[HSE06 hybrid DFT] gallium nitride (GaN), Ga vacancy adjacent to a F dopant on a N site, ground-state configuration in each charge state (remark: not checked against measurements): charge-state -1 relaxation volume, Fermi level pinned to the valence band edge = 4.8 Å³, charge-state -1 relaxation volume, Fermi level pinned to the conduction band edge = -1.3 Å³, sensitivity of the defect formation energy to biaxial tensile strain in the (001) plane, charge state -1, electron chemical potential at the VBM = -82 meV/%, rate of change of the formation energy with uniaxial-stress tensile strain along [100], q = -1, Fermi energy at the valence band edge, lowest value over orientations = -29 meV/%, max ∂E_form/∂ε for [100] uniaxial stress, tension positive, maximum taken over orientations, charge state q = -1, εF = VBM = -27 meV/%
[HSE06 hybrid DFT] monoclinic HfO2 (P21/c), Ti on Hf's site next to interstitial N, net spin 1 μB at charge -2 and 0 μB at charge -3, in a metastable form at charge -2 (remark: one charge is never the lowest (negative U); the same atoms are lower as another defect; such values missed their lab check): emission bandwidth at 0 K for electron capture by a center of charge -2 = 0.48 eV
[r²SCAN+rVV10] InAs(110) surface without adsorbates, reaction AsH2C(CH3)3(g) → AsHC(CH3)3* + H* (dissociative adsorption; AsHC(CH3)3 goes to the In atom and H to the As atom) at two bonded surface atoms (bare In and bare As), in-plane supercell area 1.57 nm²: ZPE shift of the forward reaction barrier, from the adsorbed state = -0.10 eV, ZPE correction to the apparent activation barrier, measured from the separated reactants = -0.09 eV, zero-point correction to E_ads before reaction = 0.01 eV, ZPE(product) − ZPE(separated reactants) = -0.01 eV
[r²SCAN+rVV10] layered hexagonal (held flat) AlN with Li on 12.5% of the cation sites and P on 12.5% of the cation sites, stress-free, one quasi-random Al36Li6P6N48 cell (remark: not checked against measurements): a = 3.285 Å, lattice parameter c = 4.105 Å
[RPBE] In dangling bond (back-bonded to two P and one O) near the Al2O3/In-terminated InP(001) interface, 0.4 Å into the InP from interface 2, the lower cation-terminated (001) face of InP against Al2O3, total charge 0, reaction: In• + HCl → In-Cl + H (remark: one path at one site in one model; the released atom ends up bonded, not free; may include a change elsewhere in the stack; not checked against measurements): EIS − E(DB⁰) − E(HCl, gas) = 1.00 eV, relative energy of the transition state (zero: separated neutral dangling bond and HCl gas molecule) = 1.27 eV, final-state energy relative to the isolated neutral dangling bond and gas-phase HCl = -0.19 eV
[r2SCAN meta-GGA] amorphous In-Ga-Zn oxide (In:Ga:Zn = 1:1:4), Zn atom (bonded to 4 O; 3.92 Å from the defect) at an O vacancy (charge 0; the missing O was bonded to 3 Zn; nearest metals Zn at 1.6 Å, Zn at 1.7 Å, Zn at 2.1 Å, Zn at 3.0 Å and Zn at 3.0 Å) (remark: not checked against measurements; a learned potential made the glass; with the core hole its sign may differ): initial-state contribution to the Zn 1s binding energy shift from the average over Zn atoms in the defect-free film = -0.25 eV, ΔEB(Zn 1s, initial state) with respect to the same site in the defect-free cell = 0.04 eV
[r2SCAN meta-GGA] zinc selenide (ZnSe), P dopant on a Se site, total magnetic moment 0 μB for q = +1 and 1 μB for q = 0 (remark: one vibration describes it poorly; one charge would lose its carrier to a band; such values missed their lab check): effective phonon energy ħΩ in charge state +1, along the +1/0 configuration coordinate = 22 meV, Huang-Rhys parameter for charge state 0, from the relaxed geometry of charge state +1 = 110, effective phonon energy ħΩ in charge state 0, along the +1/0 configuration coordinate = 24 meV
[HSE06 hybrid DFT] Si dangling bond (three O back bonds) near the SiO2/Si(001) interface (model 3), 3.6 Å into the amorphous SiO2 from interface 2, total charge 0, reaction: Si-H + NH3 → Si-NH2 + H2 (remark: one path at one site in one model; an end point may not be fully relaxed; the products have a lower arrangement; not checked against measurements): Ea,rev = 1.64 eV
[binary-encounter-Bethe (BEB) theory on Hartree-Fock orbitals with an ωB97M-V threshold] gaseous BMe2(tBu), name: (tert-butyl)dimethylborane (remark: not checked against measurements): electron energy at which the ionization cross section peaks = 74 eV
[r²SCAN-D4/SMD//B3LYP-D4 with no outer waters] the aqueous conversion of [TiO(C4H6O5)(H2O)4]²⁺ (distorted octahedral, singlet, ligand bound by 1 carboxyl O, protonated at alcohol O and carboxyl O ×2) to [Ti(C4H5O5)(OH)(H2O)4]²⁺ (octahedral, singlet, ligand bound by 1 alcohol O, protonated at carboxyl O ×2), balanced by liquid water; ligand, in any protonation state: L-malate (remark: not checked against measurements): ΔG°(25 °C) = -28.3 kJ/mol
[RPBE at r²SCAN's lattice] wurtzite AlN (P63mc), O on N's site next to Si on Al's site, charge 0, Cs symmetry: mean separation of the defect's oxygen atom from 3 neighbouring aluminum atoms = 1.803 Å, mean separation of the defect's silicon atom from 3 neighbouring nitrogen atoms = 1.854 Å
[HSE06 hybrid DFT] beta-gallium oxide, Tc dopant on a Ga site, charge +2, spin 1, on the Ga site with 6 O at a mean 2.00 Å, about C1 symmetry, nucleus: Ga with 4 O at 1.81 to 1.91 Å, 3.41 Å from the atom with the most spin (remark: the isotropic part lacks core polarization): isotropic hyperfine parameter a(⁶⁹Ga) = 12.6 MHz, dipolar hyperfine coupling T(⁶⁹Ga) (A∥ = A_iso + 2T) = 1.68 MHz
[PBE0-D3(BJ)/SMD//B3LYP-D4] neutral aqueous hydrolysis of Si(OH)3-F at the Si–F bond, +4 explicit H2O, pure H2O, associative (remark: this method missed its lab check; in ωB97M-V/SMD it lies below a neighboring minimum, so is no barrier from that side): Gibbs energy ΔG of transition state 2 (transfer of hydrogen) relative to the infinitely separated reactants at 25 °C = 35.9 kJ/mol
[transition-state theory on r²SCAN+rVV10] amorphous-phase ZrO2, reaction Zr-O + H2S → Zr-SH + H-O of one molecule with one Zr-O bond, one reaction site selected for a low transition state, bond length 2.23 Å, 6 O on the attacked Zr, 4 Zr on the leaving O, angles to that bond at O of 96°, 100° and 121° (remark: not checked against measurements; a learned potential made the glass; other bonds change too; the search is unsure in glasses with a metal; the attacked bond doesn't fully break; no tunnelling or back reaction): log₁₀ of the pseudo-first-order rate constant per bond in s⁻¹, in equilibrium with gas at 1 bar and 400 °C = -3.5, log₁₀ of the pseudo-first-order rate constant per bond in s⁻¹, in equilibrium with gas at 1 bar and 900 °C = 0.0
[HSE06-D3(BJ)//r²SCAN+rVV10] GaAs(110) surface without adsorbates, reaction Zn(CH3)2(g) → ZnCH3* + CH3* (dissociative adsorption; ZnCH3 goes to the As atom and CH3 to the Ga atom) at two top atoms that face each other across a trough (bare Ga and bare As), in-plane supercell area 1.35 nm² (remark: r2SCAN+rVV10 missed its lab check on barriers): Ea from the adsorbed state = 0.03 eV, apparent activation energy (TS relative to the separated reactants) = -0.79 eV, Ea,rev = 0.26 eV, effective energy barrier (largest climb from any state to any later state on the path) = 0.03 eV
[r2SCAN meta-GGA] HfZrO4 (Pc), N on O's site next to Y on Zr's site, polar orthorhombic phase, Hf and Zr in alternate (001) planes, charge +2, on the O site with 2 Hf at 2.04 to 2.13 Å and 1 Zr at 2.17 Å, atom: Hf with 6 O at 2.08 to 2.22 Å and 1 N at 2.27 Å, 2.2 Å from the defect: ground-state Bader charge of Hf = 2.61 e, defect-induced change in the Bader charge on hafnium = -0.05 e